Task: estimate the r2SCAN+rVV10 result for a parallel bilayer of CdI2-type ZnCl2 on GaS in AbbA BcA stacking (sites lettered from the bottom, anions in capitals, strained to a common lattice) (remark: not checked against measurements; rough, as the fitted sliding curve is poor).
Answer: rigid-layer shear mode frequency 16.3 cm⁻¹